Relaxed structures from a DFT study of Sn substituting for Si at the (131) twin boundary in C54 TiSi2

They can include metastable forms and reference structures, such as a clean host or a free molecule. Learned potentials proposed many of the starting structures, and made any amorphous part.

A periodic cell (Si95SnTi48), relaxed in r2SCAN with the first 24 atoms held:
144
Lattice="6.2638 7.4844 0 -3.5063 7.4844 0 0 0 27.4326" pbc="T T T"
Ti 1.402 2.964 0.413
Si 0.336 5.353 0.404
Si -0.906 8.06 0.448
Si 3.979 8.061 0.448
Ti 2.78 10.448 0.413
Si 1.715 12.837 0.404
Si 0.205 0.773 0.925
Si 1.583 8.257 0.925
Ti -2.142 5.871 0.962
Ti 2.743 5.87 0.962
Si -1.057 3.393 1.124
Si 0.322 10.877 1.124
Si 1.327 4.375 25.55
Ti 0.109 6.912 25.626
Ti 4.994 6.912 25.626
Si 2.706 11.86 25.55
Si -0.995 9.371 25.68
Si 3.89 9.371 25.68
Si -2.344 6.435 25.895
Si 2.541 6.435 25.895
Si 0.037 1.687 26.008
Si 1.417 9.171 26.008
Ti -1.098 4.062 26.09
Ti 0.281 11.545 26.09
Ti 0.252 6.972 2.617
Ti 5.138 6.973 2.618
Si 1.453 4.501 2.724
Si -0.922 9.431 2.661
Si 3.964 9.431 2.662
Si 2.833 11.986 2.726
Ti 0.153 2.377 3.221
Si -0.995 4.833 3.219
Si 3.891 4.833 3.216
Ti 1.531 9.861 3.219
Si -2.195 7.369 3.283
Si 2.689 7.368 3.28
Si 1.431 5.994 4.947
Ti 2.607 3.519 4.97
Si 0.278 8.522 4.991
Si 5.165 8.523 4.996
Ti 3.988 11.006 4.977
Si 2.812 13.482 4.953
Si 0.168 3.907 5.55
Ti -1.011 6.389 5.518
Ti 3.873 6.388 5.509
Si -2.167 8.86 5.489
Si 2.719 8.859 5.478
Si 1.544 11.392 5.542
Si -1.099 2.511 7.195
Ti -3.432 7.522 7.245
Ti 1.451 7.517 7.23
Si 0.274 9.985 7.182
Si 2.616 5.044 7.262
Si -2.267 5.052 7.279
Ti 1.341 2.907 7.807
Si 0.173 5.394 7.778
Si -0.989 7.912 7.844
Si 3.889 7.91 7.82
Ti 2.717 10.396 7.787
Si 1.548 12.88 7.766
Si 0.064 1.561 9.534
Ti -1.096 4.048 9.498
Si -2.257 6.523 9.509
Si 2.619 6.508 9.472
Si 1.433 9.037 9.504
Ti 0.276 11.513 9.472
Si -1.007 9.396 10.045
Si 3.882 9.417 9.998
Si 1.351 4.425 10.1
Ti 0.182 6.905 10.148
Ti 5.058 6.909 10.119
Si 2.723 11.908 10.087
Ti 2.672 8.069 11.734
Si 0.075 3.134 11.807
Si 3.778 5.498 11.787
Si 1.451 10.576 11.761
Si -1.113 5.594 11.943
Ti -2.202 8.068 11.867
Si 0.267 8.542 12.234
Si 5.129 8.578 12.157
Si 1.362 5.824 12.323
Si 2.73 13.293 12.284
Ti 2.496 3.414 12.374
Ti 3.866 10.912 12.354
Si 1.041 2.095 14.1
Ti -0.028 4.497 14.128
Si -1.276 6.922 14.128
Sn 3.55 6.896 14.098
Si 2.388 9.572 14.064
Ti 1.376 11.938 14.106
Ti -0.017 9.086 14.741
Ti 4.929 9.139 14.704
Si 2.614 14.124 14.694
Si 1.002 6.663 14.833
Si 3.809 11.546 14.847
Si 2.43 4.057 14.865
Si -1.214 5.52 16.398
Ti -2.395 7.991 16.369
Ti 2.459 7.996 16.422
Si -0.069 2.977 16.476
Si 3.672 5.474 16.491
Si 1.304 10.453 16.474
Ti 1.219 5.094 16.995
Si 4.933 7.591 17.013
Si -1.135 10.126 16.984
Si 3.752 10.131 16.957
Ti 2.606 12.58 16.971
Si 0.031 7.595 17.081
Si -0.057 1.483 18.698
Ti -1.229 3.961 18.722
Si 1.323 8.976 18.717
Ti 0.148 11.439 18.743
Si -2.41 6.441 18.75
Si 2.477 6.44 18.768
Si 4.928 6.107 19.244
Si 1.208 3.574 19.315
Si 0.039 6.105 19.258
Ti -1.121 8.579 19.288
Ti 3.77 8.58 19.274
Si 2.595 11.063 19.304
Si 3.872 12.467 20.945
Si 2.491 4.981 20.954
Ti 1.315 7.453 21.004
Ti 6.201 7.453 20.996
Si 0.152 9.925 21.038
Si 5.037 9.927 21.025
Si 1.219 2.098 21.538
Si 2.601 9.583 21.532
Ti 0.052 4.582 21.568
Si -1.126 7.06 21.602
Si 3.762 7.061 21.598
Ti 1.432 12.068 21.562
Ti 2.497 3.454 23.258
Si 1.346 5.941 23.29
Si 0.15 8.457 23.261
Si 5.036 8.458 23.257
Ti 3.877 10.939 23.253
Si 2.724 13.426 23.285
Si 0.051 3.068 23.845
Si -1.086 5.584 23.782
Si 3.8 5.584 23.78
Si 1.432 10.553 23.844
Ti -2.286 8.082 23.875
Ti 2.6 8.082 23.874

A periodic cell (Si95SnTi48), relaxed in r2SCAN with the first 24 atoms held:
144
Lattice="6.2638 7.4844 0 -3.5063 7.4844 0 0 0 27.4326" pbc="T T T"
Ti 1.402 2.964 0.413
Si 0.336 5.353 0.404
Si -0.906 8.06 0.448
Si 3.979 8.061 0.448
Ti 2.78 10.448 0.413
Si 1.715 12.837 0.404
Si 0.205 0.773 0.925
Si 1.583 8.257 0.925
Ti -2.142 5.871 0.962
Ti 2.743 5.87 0.962
Si -1.057 3.393 1.124
Si 0.322 10.877 1.124
Si 1.327 4.375 25.55
Ti 0.109 6.912 25.626
Ti 4.994 6.912 25.626
Si 2.706 11.86 25.55
Si -0.995 9.371 25.68
Si 3.89 9.371 25.68
Si -2.344 6.435 25.895
Si 2.541 6.435 25.895
Si 0.037 1.687 26.008
Si 1.417 9.171 26.008
Ti -1.098 4.062 26.09
Ti 0.281 11.545 26.09
Ti 0.261 6.975 2.618
Ti 5.145 6.976 2.619
Si 1.462 4.503 2.726
Si -0.913 9.433 2.662
Si 3.971 9.433 2.663
Si 2.84 11.988 2.726
Ti 0.161 2.379 3.215
Si -0.985 4.836 3.213
Si 3.901 4.837 3.215
Ti 1.54 9.865 3.216
Si -2.186 7.371 3.277
Si 2.699 7.372 3.279
Si 1.451 6.003 4.948
Si 2.828 13.488 4.949
Ti 2.627 3.528 4.974
Si 0.297 8.527 4.991
Si 5.181 8.53 4.992
Ti 4.004 11.012 4.974
Si 0.185 3.914 5.538
Ti -0.993 6.395 5.508
Ti 3.892 6.397 5.51
Si -2.148 8.867 5.475
Si 2.737 8.869 5.482
Si 1.564 11.4 5.541
Si -1.074 2.518 7.192
Ti -3.407 7.533 7.232
Ti 1.481 7.529 7.235
Si 0.31 9.999 7.188
Si -2.242 5.061 7.268
Si 2.645 5.058 7.27
Ti 1.372 2.912 7.777
Si 0.198 5.404 7.754
Si -0.964 7.921 7.822
Si 3.919 7.92 7.831
Ti 2.749 10.408 7.793
Si 1.577 12.895 7.767
Si 0.11 1.577 9.517
Ti -1.06 4.066 9.489
Si -2.24 6.539 9.483
Si 2.658 6.536 9.5
Si 1.488 9.051 9.516
Ti 0.323 11.535 9.483
Si 1.391 4.399 10.025
Si -0.953 9.411 10.015
Si 3.945 9.435 10.014
Ti 0.186 6.928 10.102
Ti 5.103 6.933 10.141
Si 2.767 11.936 10.091
Si 1.5 10.616 11.746
Si 0.108 3.134 11.765
Ti -2.111 8.069 11.823
Ti 2.823 8.136 11.813
Si 3.915 5.526 11.871
Si -1.175 5.568 11.89
Si 0.355 8.596 12.229
Si 5.248 8.561 12.252
Ti 2.551 3.367 12.366
Sn 1.409 5.885 12.414
Ti 3.894 10.892 12.38
Si 2.764 13.337 12.361
Si 0.953 2.029 14.058
Si 2.322 9.51 14.056
Ti 1.321 11.972 14.121
Ti -0.106 4.448 14.174
Si -1.329 6.888 14.152
Si 3.555 6.926 14.169
Ti -0.083 9.054 14.748
Ti 4.809 9.074 14.744
Si 2.459 14.161 14.731
Si 2.373 4.005 14.866
Si 1.008 6.645 14.925
Si 3.739 11.508 14.871
Si -1.263 5.503 16.402
Si 3.615 5.514 16.371
Ti -2.438 7.968 16.378
Ti 2.451 7.981 16.401
Si -0.126 2.943 16.48
Si 1.251 10.445 16.461
Ti 1.175 5.067 17.002
Si -1.179 10.106 16.981
Si 3.703 10.12 16.98
Ti 2.548 12.575 16.975
Si 0 7.585 17.094
Si 4.897 7.574 17.05
Si -0.083 1.476 18.707
Ti -1.259 3.948 18.729
Si 1.296 8.971 18.715
Ti 0.117 11.436 18.725
Si -2.438 6.427 18.752
Si 2.451 6.429 18.754
Si 4.899 6.098 19.248
Si 1.183 3.563 19.317
Si 0.013 6.093 19.26
Ti -1.146 8.568 19.293
Ti 3.739 8.571 19.283
Si 2.561 11.058 19.309
Si 2.472 4.976 20.948
Si 3.852 12.46 20.948
Ti 1.298 7.448 21
Ti 6.183 7.445 20.999
Si 0.134 9.921 21.033
Si 5.019 9.917 21.029
Si 1.203 2.091 21.541
Si 2.583 9.579 21.536
Ti 0.034 4.575 21.57
Si -1.142 7.053 21.605
Si 3.743 7.055 21.6
Ti 1.413 12.062 21.567
Ti 2.488 3.451 23.256
Si 1.336 5.938 23.287
Si 0.141 8.455 23.259
Si 5.026 8.454 23.257
Ti 3.867 10.936 23.254
Si 2.714 13.422 23.287
Si 0.043 3.066 23.847
Si -1.094 5.582 23.784
Si 3.791 5.583 23.782
Si 1.423 10.551 23.846
Ti -2.295 8.079 23.877
Ti 2.591 8.08 23.876

A periodic cell (Si95SnTi48), relaxed in r2SCAN with the first 24 atoms held:
144
Lattice="6.2638 7.4844 0 -3.5063 7.4844 0 0 0 27.4326" pbc="T T T"
Ti 1.402 2.964 0.413
Si 0.336 5.353 0.404
Si -0.906 8.06 0.448
Si 3.979 8.061 0.448
Ti 2.78 10.448 0.413
Si 1.715 12.837 0.404
Si 0.205 0.773 0.925
Si 1.583 8.257 0.925
Ti -2.142 5.871 0.962
Ti 2.743 5.87 0.962
Si -1.057 3.393 1.124
Si 0.322 10.877 1.124
Si 1.327 4.375 25.55
Ti 0.109 6.912 25.626
Ti 4.994 6.912 25.626
Si 2.706 11.86 25.55
Si -0.995 9.371 25.68
Si 3.89 9.371 25.68
Si -2.344 6.435 25.895
Si 2.541 6.435 25.895
Si 0.037 1.687 26.008
Si 1.417 9.171 26.008
Ti -1.098 4.062 26.09
Ti 0.281 11.545 26.09
Ti 0.254 6.975 2.619
Ti 5.138 6.974 2.617
Si 1.456 4.503 2.727
Si -0.919 9.433 2.663
Si 3.965 9.432 2.662
Si 2.833 11.987 2.725
Ti 0.154 2.379 3.219
Si -0.992 4.835 3.216
Si 3.892 4.835 3.22
Ti 1.533 9.863 3.221
Si -2.194 7.37 3.28
Si 2.692 7.371 3.283
Si 2.813 13.482 4.947
Ti 2.613 3.525 4.979
Si 1.437 6.002 4.954
Si 0.284 8.527 4.997
Si 5.166 8.526 4.992
Ti 3.99 11.007 4.969
Si 0.169 3.911 5.542
Ti -1.008 6.391 5.507
Ti 3.878 6.394 5.52
Si -2.161 8.862 5.479
Si 2.721 8.865 5.489
Si 1.551 11.395 5.552
Si -1.099 2.507 7.183
Ti -3.428 7.521 7.23
Ti 1.46 7.527 7.244
Si 0.286 9.999 7.198
Si -2.266 5.048 7.261
Si 2.623 5.06 7.281
Ti 1.345 2.918 7.785
Si 0.174 5.403 7.762
Si -0.99 7.913 7.818
Si 3.903 7.919 7.841
Ti 2.726 10.396 7.809
Si 1.558 12.882 7.78
Si 0.063 1.559 9.501
Ti -1.098 4.042 9.473
Si -2.256 6.502 9.464
Si 2.637 6.546 9.512
Si 1.449 9.047 9.536
Ti 0.288 11.539 9.504
Si -0.994 9.421 10.003
Si 3.882 9.402 10.047
Si 1.355 4.457 10.066
Ti 0.173 6.916 10.139
Si 2.737 11.916 10.109
Ti 5.082 6.917 10.152
Si 0.062 3.151 11.683
Ti -2.178 8.005 11.705
Si 1.462 10.613 11.802
Si -1.108 5.587 11.934
Si 3.787 5.606 11.941
Ti 2.698 8.073 11.887
Si 0.252 8.569 12.195
Si 5.171 8.567 12.241
Ti 2.511 3.453 12.327
Si 1.367 5.816 12.286
Si 2.752 13.307 12.32
Ti 3.885 10.904 12.382
Sn 0.965 1.957 14.056
Ti -0.047 4.54 14.114
Si 2.379 9.603 14.096
Ti 1.353 11.998 14.121
Si -1.248 6.883 14.159
Si 3.618 6.874 14.154
Si 1.153 6.69 14.666
Ti 0.051 9.074 14.734
Si 2.45 4.131 14.832
Ti 4.741 9.05 14.786
Si 2.501 14.152 14.752
Si 3.793 11.538 14.868
Si -1.22 5.516 16.394
Si 3.671 5.515 16.415
Ti -2.399 7.942 16.435
Ti 2.48 7.99 16.355
Si -0.133 2.969 16.509
Si 1.282 10.475 16.471
Si -1.155 10.129 16.944
Ti 1.215 5.093 16.962
Si 0.059 7.574 17.044
Si 3.711 10.135 16.994
Ti 2.595 12.587 16.988
Si 4.92 7.584 17.067
Si -0.065 1.484 18.718
Ti -1.241 3.959 18.738
Si 2.471 6.438 18.744
Si 1.321 8.974 18.701
Ti 0.137 11.439 18.723
Si -2.409 6.433 18.765
Si 0.039 6.103 19.243
Si 1.205 3.577 19.304
Si 4.918 6.101 19.255
Ti -1.12 8.579 19.267
Ti 3.759 8.576 19.289
Si 2.58 11.063 19.316
Si 2.489 4.98 20.943
Ti 6.196 7.449 21.005
Ti 1.313 7.451 20.996
Si 0.148 9.923 21.025
Si 5.034 9.923 21.034
Si 3.866 12.464 20.955
Si 1.218 2.096 21.531
Si 2.596 9.581 21.538
Ti 0.05 4.581 21.564
Si -1.126 7.061 21.595
Si 3.756 7.057 21.601
Ti 1.427 12.065 21.57
Ti 2.496 3.453 23.252
Si 1.343 5.941 23.285
Si 0.149 8.456 23.256
Si 5.033 8.456 23.259
Ti 3.874 10.938 23.257
Si 2.722 13.424 23.29
Si 0.051 3.068 23.844
Si -1.087 5.585 23.78
Si 3.797 5.584 23.783
Si 1.428 10.551 23.845
Ti -2.287 8.081 23.874
Ti 2.597 8.081 23.875

A periodic cell (Si95SnTi48), relaxed in r2SCAN with the first 24 atoms held:
144
Lattice="6.2638 7.4844 0 -3.5063 7.4844 0 0 0 27.4326" pbc="T T T"
Ti 1.402 2.964 0.413
Si 0.336 5.353 0.404
Si -0.906 8.06 0.448
Si 3.979 8.061 0.448
Ti 2.78 10.448 0.413
Si 1.715 12.837 0.404
Si 0.205 0.773 0.925
Si 1.583 8.257 0.925
Ti -2.142 5.871 0.962
Ti 2.743 5.87 0.962
Si -1.057 3.393 1.124
Si 0.322 10.877 1.124
Si 1.327 4.375 25.55
Ti 0.109 6.912 25.626
Ti 4.994 6.912 25.626
Si 2.706 11.86 25.55
Si -0.995 9.371 25.68
Si 3.89 9.371 25.68
Si -2.344 6.435 25.895
Si 2.541 6.435 25.895
Si 0.037 1.687 26.008
Si 1.417 9.171 26.008
Ti -1.098 4.062 26.09
Ti 0.281 11.545 26.09
Ti 0.244 6.967 2.616
Ti 5.13 6.967 2.617
Si 1.446 4.495 2.724
Si -0.929 9.425 2.66
Si 3.957 9.425 2.66
Si 2.826 11.979 2.724
Ti 0.144 2.369 3.225
Si -1.003 4.825 3.225
Si 3.882 4.825 3.221
Ti 1.522 9.853 3.223
Si -2.203 7.362 3.288
Si 2.681 7.36 3.284
Ti 2.591 3.506 4.973
Si 1.415 5.982 4.951
Si 0.261 8.511 4.995
Si 5.149 8.509 4.998
Ti 3.973 10.99 4.977
Si 2.796 13.467 4.953
Ti -1.028 6.375 5.525
Ti 3.856 6.371 5.516
Si -2.185 8.846 5.496
Si 2.702 8.84 5.483
Si 1.528 11.374 5.547
Si 0.152 3.892 5.556
Si -1.122 2.486 7.196
Ti -3.454 7.499 7.249
Ti 1.427 7.5 7.24
Si 0.248 9.969 7.19
Si -2.292 5.025 7.278
Si 2.59 5.027 7.271
Ti 1.314 2.889 7.822
Si 0.147 5.373 7.785
Si 3.867 7.887 7.832
Ti 2.692 10.363 7.79
Si 1.521 12.852 7.767
Si -1.013 7.895 7.852
Si 0.031 1.529 9.541
Ti -1.121 4.016 9.503
Si -2.283 6.496 9.504
Si 2.589 6.487 9.495
Si 1.4 9.012 9.519
Ti 0.241 11.494 9.49
Si 3.841 9.377 10.008
Si 2.692 11.854 10.041
Si 1.319 4.404 10.114
Ti 0.15 6.88 10.146
Ti 5.025 6.876 10.115
Si -1.046 9.368 10.061
Si 0.05 3.107 11.832
Ti 2.645 8.045 11.814
Si 1.416 10.568 11.765
Si 3.731 5.588 11.924
Ti -2.242 8.028 11.905
Si -1.132 5.578 11.957
Si 5.086 8.554 12.138
Si 2.693 13.19 12.111
Si 0.222 8.527 12.222
Si 1.334 5.799 12.29
Ti 3.838 10.892 12.349
Ti 2.475 3.413 12.381
Si 1.031 2.138 14.145
Ti -0.033 4.512 14.131
Si -1.072 6.924 14.127
Si 3.515 6.957 14.107
Si 2.376 9.548 14.057
Ti 1.295 11.931 14.072
Sn 2.6 14.226 14.529
Ti 0.005 9.112 14.737
Ti 4.846 9.155 14.681
Si 1.195 6.655 14.752
Si 3.777 11.529 14.845
Si 2.414 4.097 14.854
Si -1.206 5.544 16.372
Si 3.692 5.554 16.377
Ti -2.329 8.046 16.415
Ti 2.516 8.013 16.374
Si -0.068 2.994 16.471
Si 1.315 10.479 16.464
Ti 1.237 5.118 16.982
Si 0.089 7.607 17.046
Si -1.113 10.17 16.981
Si 3.762 10.152 16.968
Ti 2.616 12.591 16.989
Si 4.963 7.633 17.062
Si -0.033 1.519 18.716
Ti -1.215 3.984 18.723
Si -2.384 6.462 18.749
Si 2.501 6.463 18.749
Si 1.346 8.993 18.706
Ti 0.173 11.474 18.722
Si 0.062 6.127 19.244
Si 4.949 6.128 19.244
Si 1.232 3.605 19.308
Ti -1.099 8.601 19.27
Ti 3.789 8.6 19.276
Si 2.611 11.078 19.308
Si 2.508 4.999 20.948
Si 3.887 12.482 20.947
Ti 1.33 7.468 20.999
Ti 6.216 7.469 21
Si 0.167 9.942 21.028
Si 5.051 9.944 21.032
Si 1.235 2.113 21.529
Si 2.613 9.596 21.531
Ti 0.068 4.597 21.562
Si -1.11 7.074 21.593
Si 3.774 7.075 21.594
Ti 1.446 12.082 21.56
Ti 2.505 3.463 23.255
Si 1.354 5.951 23.286
Si 0.158 8.467 23.255
Si 5.043 8.466 23.258
Ti 3.883 10.948 23.254
Si 2.732 13.435 23.287
Si 0.059 3.075 23.841
Si -1.079 5.592 23.778
Si 3.806 5.591 23.778
Si 1.438 10.559 23.841
Ti -2.279 8.089 23.871
Ti 2.606 8.088 23.873

A periodic cell (Si95SnTi48), relaxed in r2SCAN with the first 24 atoms held:
144
Lattice="6.2638 7.4844 0 -3.5063 7.4844 0 0 0 27.4326" pbc="T T T"
Ti 1.402 2.964 0.413
Si 0.336 5.353 0.404
Si -0.906 8.06 0.448
Si 3.979 8.061 0.448
Ti 2.78 10.448 0.413
Si 1.715 12.837 0.404
Si 0.205 0.773 0.925
Si 1.583 8.257 0.925
Ti -2.142 5.871 0.962
Ti 2.743 5.87 0.962
Si -1.057 3.393 1.124
Si 0.322 10.877 1.124
Si 1.327 4.375 25.55
Ti 0.109 6.912 25.626
Ti 4.994 6.912 25.626
Si 2.706 11.86 25.55
Si -0.995 9.371 25.68
Si 3.89 9.371 25.68
Si -2.344 6.435 25.895
Si 2.541 6.435 25.895
Si 0.037 1.687 26.008
Si 1.417 9.171 26.008
Ti -1.098 4.062 26.09
Ti 0.281 11.545 26.09
Ti 0.243 6.967 2.618
Ti 5.128 6.967 2.617
Si 1.445 4.494 2.724
Si -0.93 9.425 2.66
Si 3.954 9.425 2.66
Si 2.823 11.979 2.724
Ti 0.141 2.368 3.226
Si -1.006 4.824 3.224
Si 3.879 4.824 3.225
Ti 1.52 9.852 3.227
Si -2.206 7.36 3.288
Si 2.68 7.36 3.289
Ti 2.589 3.505 4.978
Si 1.412 5.981 4.955
Si 0.258 8.508 4.999
Si 5.142 8.509 4.999
Ti 3.967 10.99 4.977
Si 2.79 13.465 4.955
Ti -1.033 6.37 5.522
Ti 3.852 6.371 5.526
Si -2.19 8.841 5.492
Si 2.695 8.843 5.495
Si 0.146 3.888 5.554
Si 1.525 11.374 5.557
Si -1.135 2.484 7.196
Ti -3.464 7.498 7.249
Ti 1.423 7.496 7.25
Si 0.246 9.968 7.196
Si -2.301 5.024 7.278
Si 2.585 5.022 7.28
Ti 1.305 2.88 7.809
Si 0.137 5.364 7.775
Si -1.023 7.889 7.843
Si 3.863 7.89 7.85
Ti 2.684 10.367 7.818
Si 1.517 12.851 7.784
Si 0.013 1.525 9.537
Ti -1.137 4.012 9.506
Si -2.298 6.491 9.507
Si 2.593 6.491 9.507
Si 1.395 9.007 9.541
Ti 0.245 11.493 9.511
Si -1.064 9.363 10.025
Si 3.827 9.363 10.04
Si 1.309 4.391 10.085
Ti 0.14 6.864 10.108
Ti 5.028 6.87 10.123
Si 2.689 11.883 10.1
Si 0.039 3.089 11.811
Si 1.425 10.569 11.834
Si -1.143 5.597 11.934
Si 3.75 5.588 11.935
Ti -2.259 8.048 11.89
Ti 2.624 8.04 11.9
Si 0.187 8.505 12.109
Si 1.329 5.772 12.219
Si 5.079 8.513 12.164
Ti 2.465 3.42 12.334
Ti 3.855 10.901 12.34
Si 2.713 13.271 12.257
Si 1.041 2.152 14.09
Ti -0.026 4.529 14.093
Si 3.703 6.894 14.129
Si 2.451 9.621 14.097
Ti 1.355 11.998 14.102
Si -1.205 6.913 14.152
Si 1.232 6.753 14.494
Ti 0.029 9.146 14.568
Si 2.571 14.171 14.607
Ti 4.916 9.087 14.669
Si 2.431 4.119 14.799
Si 3.803 11.57 14.793
Si -1.227 5.431 16.34
Ti -2.44 8.015 16.289
Ti 2.603 8.012 16.269
Si -0.081 2.981 16.429
Si 3.692 5.542 16.358
Si 1.311 10.467 16.424
Ti 1.25 5.074 16.941
Si 3.762 10.148 16.95
Si -1.155 10.182 16.913
Ti 2.613 12.593 16.941
Sn 0.092 7.625 16.99
Si 4.968 7.592 17.014
Si -0.027 1.501 18.672
Ti -1.206 3.973 18.701
Si -2.381 6.463 18.716
Si 2.5 6.463 18.717
Ti 0.167 11.468 18.695
Si 1.38 9.07 18.808
Si 4.947 6.126 19.224
Si 1.236 3.582 19.297
Si 0.065 6.068 19.314
Ti -1.103 8.614 19.308
Ti 3.803 8.597 19.256
Si 2.623 11.121 19.286
Si 2.511 4.996 20.933
Si 3.898 12.483 20.944
Ti 1.333 7.468 20.997
Ti 6.219 7.466 20.981
Si 5.054 9.94 21.015
Si 0.167 9.955 21.044
Si 1.233 2.113 21.528
Si 2.619 9.601 21.522
Ti 0.073 4.588 21.569
Si -1.109 7.074 21.603
Si 3.779 7.074 21.583
Ti 1.455 12.087 21.555
Si 5.047 8.465 23.249
Ti 3.886 10.948 23.247
Ti 2.506 3.466 23.253
Si 1.357 5.953 23.285
Si 0.16 8.469 23.259
Si 2.735 13.437 23.282
Si 0.06 3.072 23.843
Si -1.077 5.59 23.779
Si 3.809 5.594 23.774
Si 1.441 10.563 23.841
Ti -2.277 8.088 23.873
Ti 2.609 8.09 23.869

A periodic cell (Si95SnTi48), relaxed in r2SCAN with the first 24 atoms held:
144
Lattice="6.2638 7.4844 0 -3.5063 7.4844 0 0 0 27.4326" pbc="T T T"
Ti 1.402 2.964 0.413
Si 0.336 5.353 0.404
Si -0.906 8.06 0.448
Si 3.979 8.061 0.448
Ti 2.78 10.448 0.413
Si 1.715 12.837 0.404
Si 0.205 0.773 0.925
Si 1.583 8.257 0.925
Ti -2.142 5.871 0.962
Ti 2.743 5.87 0.962
Si -1.057 3.393 1.124
Si 0.322 10.877 1.124
Si 1.327 4.375 25.55
Ti 0.109 6.912 25.626
Ti 4.994 6.912 25.626
Si 2.706 11.86 25.55
Si -0.995 9.371 25.68
Si 3.89 9.371 25.68
Si -2.344 6.435 25.895
Si 2.541 6.435 25.895
Si 0.037 1.687 26.008
Si 1.417 9.171 26.008
Ti -1.098 4.062 26.09
Ti 0.281 11.545 26.09
Ti 0.247 6.97 2.618
Ti 5.133 6.97 2.618
Si 1.449 4.498 2.725
Si -0.926 9.428 2.661
Si 3.959 9.428 2.662
Si 2.828 11.982 2.725
Ti 0.147 2.372 3.224
Si -1 4.829 3.222
Si 3.885 4.829 3.222
Ti 1.526 9.857 3.224
Si -2.2 7.364 3.286
Si 2.685 7.365 3.285
Ti 2.598 3.513 4.976
Si 1.422 5.989 4.953
Si 0.268 8.517 4.997
Si 5.153 8.517 4.998
Ti 3.977 10.998 4.977
Si 2.8 13.474 4.954
Ti -1.022 6.38 5.521
Ti 3.862 6.381 5.52
Si -2.179 8.852 5.49
Si 2.707 8.852 5.489
Si 0.157 3.898 5.552
Si 1.535 11.383 5.552
Si -1.117 2.496 7.195
Ti -3.447 7.51 7.247
Ti 1.438 7.508 7.244
Si 0.261 9.979 7.191
Si -2.283 5.037 7.278
Si 2.601 5.035 7.276
Ti 1.323 2.895 7.809
Si 0.155 5.38 7.777
Si -1.006 7.901 7.842
Si 3.877 7.902 7.841
Ti 2.701 10.381 7.806
Si 1.534 12.866 7.777
Si 0.036 1.541 9.533
Ti -1.115 4.029 9.502
Si -2.277 6.511 9.506
Si 2.609 6.504 9.5
Si 1.413 9.023 9.528
Ti 0.261 11.509 9.496
Si -1.039 9.382 10.029
Si 3.852 9.389 10.029
Si 1.331 4.414 10.099
Ti 0.161 6.882 10.122
Ti 5.046 6.89 10.125
Si 2.708 11.901 10.089
Si 0.058 3.108 11.802
Ti 2.663 8.048 11.849
Si 1.437 10.603 11.78
Si -1.123 5.592 11.932
Si 3.758 5.595 11.926
Ti -2.221 8.057 11.883
Si 0.233 8.535 12.132
Si 5.114 8.536 12.165
Si 1.349 5.8 12.276
Si 2.73 13.29 12.263
Ti 2.482 3.421 12.351
Ti 3.861 10.908 12.351
Si 2.403 9.559 14.014
Si 1.026 2.118 14.09
Ti -0.024 4.511 14.103
Si -1.239 6.875 14.135
Si 3.648 6.914 14.123
Ti 1.357 12.02 14.06
Si 1.163 6.694 14.646
Ti -0.041 9.049 14.605
Si 2.542 14.201 14.62
Ti 4.893 9.095 14.669
Si 2.436 4.077 14.833
Si 3.802 11.561 14.829
Ti -2.376 7.985 16.332
Ti 2.546 7.954 16.337
Si -0.067 3.015 16.402
Si -1.18 5.537 16.37
Si 3.691 5.586 16.351
Sn 1.307 10.458 16.439
Ti 1.242 5.123 16.953
Si 0.081 7.607 17.008
Si 4.981 7.607 17.024
Si -1.251 10.141 17.008
Si 3.881 10.091 16.968
Ti 2.666 12.666 16.959
Si -0.034 1.505 18.693
Ti -1.214 3.982 18.714
Si 2.501 6.449 18.747
Si -2.372 6.469 18.744
Si 1.345 8.926 18.783
Ti 0.133 11.464 18.76
Si 0.065 6.127 19.235
Si 4.95 6.12 19.229
Si 1.209 3.597 19.317
Ti -1.099 8.601 19.267
Ti 3.794 8.591 19.265
Si 2.604 11.077 19.29
Si 3.879 12.478 20.937
Si 2.502 4.996 20.953
Ti 1.326 7.451 21.013
Ti 6.211 7.466 20.99
Si 0.16 9.93 21.043
Si 5.045 9.94 21.023
Si 1.229 2.109 21.53
Si 2.61 9.587 21.527
Ti 0.06 4.596 21.56
Si -1.118 7.072 21.592
Si 3.775 7.071 21.592
Ti 1.442 12.076 21.554
Ti 3.881 10.945 23.25
Ti 2.502 3.459 23.255
Si 1.349 5.945 23.293
Si 0.154 8.462 23.259
Si 5.041 8.464 23.255
Si 2.728 13.432 23.281
Si 0.055 3.073 23.842
Si -1.084 5.59 23.779
Si 3.803 5.588 23.777
Si 1.436 10.557 23.842
Ti -2.283 8.086 23.872
Ti 2.604 8.086 23.871
